First-principles data

formula & functional & shortest bond from adsorbate C to surface Rh [Å] & shortest bond from adsorbate N to surface Rh [Å] & longest C-N bond length within the adsorbate [Å] & C-H bond length within the adsorbate [Å] \\
\hline
CHNC adsorbed on the Rh(111) surface & rev-vdW-DF2 & 1.95 & 2.28 & 1.37 & 1.10 \\